Re (P6₃/mmc), Ag impurity by RPBE on r2SCAN geometries (remark: the same calculation in r2SCAN missed its lab check on differences between solutes) → equilibrium activation energy for diffusion by the vacancy mechanism, relative to its most stable site 4.58 eV
Mo (Im-3m), dissolved Ru by RPBE on r2SCAN geometries (remark: the same calculation in r2SCAN missed its lab check on differences between solutes) → equilibrium activation energy for diffusion by the vacancy mechanism, relative to its most stable site 3.51 eV
Ir (Fm3̄m), W impurity by PBEsol on r2SCAN geometries (remark: the same calculation in r2SCAN missed its lab check on differences between solutes) → equilibrium activation energy for diffusion by the vacancy mechanism, relative to its most stable site 5.11 eV
Ru (P6₃/mmc), Na impurity by optB86b-vdW on r2SCAN geometries (remark: the same calculation in r2SCAN missed its lab check on differences between solutes) → equilibrium activation energy for diffusion by the vacancy mechanism, relative to its most stable site 4.62 eV
Zr (P6₃/mmc), Ti impurity by PBEsol on r2SCAN geometries (remark: the same calculation in r2SCAN missed its lab check on differences between solutes) → equilibrium activation energy for diffusion by the vacancy mechanism, relative to its most stable site 2.98 eV
Os (P63/mmc), dissolved Cu by RPBE on r2SCAN geometries (remark: the same calculation in r2SCAN missed its lab check on differences between solutes) → equilibrium activation energy for diffusion by the vacancy mechanism, relative to its most stable site 5.47 eV
Rh (Fm3̄m), Ni impurity by PBEsol on r2SCAN geometries (remark: the same calculation in r2SCAN missed its lab check on differences between solutes) → equilibrium activation energy for diffusion by the vacancy mechanism, relative to its most stable site 3.92 eV
Ta (Im-3m), dissolved Na by DFT (r2SCAN) (remark: this method missed its lab check on differences between solutes) → equilibrium activation energy for diffusion by the vacancy mechanism, relative to its most stable site 3.48 eV